Calculations on tetragonal Pd₈CuAuIn₆ intermetallic (No. 139) with OFR2 yield an electronic DOS in a window of about ±0.4 eV centered on the Fermi energy of 0.353 states/eV per atom.
With DFT (r2SCAN), we obtain for Ba substituting for Sr in SrCuZn3 (C2/c) (1 in 6) an electronic DOS in a window of about ±0.4 eV centered on the Fermi energy of 0.501 states/eV per atom.
Calculations on oxygen-site selenium (5-fold site) in orthorhombic yttrium vanadium oxide YVO₃ (No. 62) (1/24 substitution) with r²SCAN+rVV10 (remark: doubtful: it includes the strain energy of another functional's geometry) yield a substitution energy E_sub of 5.9 eV.
With DFT-PBEsol, we obtain for nitrogen-site phosphorus (site 2 of 4) in trigonal W₅Ti₂C₃N₄ (No. 156) (P doping level: 8.33%) an electronic DOS in a window of about ±0.4 eV centered on the Fermi energy of 0.365 states/eV per atom.
Calculations on tetragonal CuCeOTe (No. 129) with optPBE-vdW yield a magnetization M of 0.2 Bohr magnetons per atom.
With SevenNet-l3i5 (machine-learned potential), we obtain for selenium-site antimony (3-fold site) in monoclinic cesium barium cadmium selenide Cs₂BaCd₂Se₄ (No. 12) (1/12 substitution) a substitution energy E_sub of 1.7 eV.
Calculations on boron-site lead in tetragonal AlCu₂BSe₄ (No. 82) (1/4 substitution) with DFT (r2SCAN) yield a substitution energy E_sub of 0.8 eV.
Calculations on a (001)-oriented surface of monoclinic magnesium iron fluoride MgFeF₄ (No. 15) (7.1 Å thick film) with DFT (r2SCAN) yield an IP of 4.9 eV.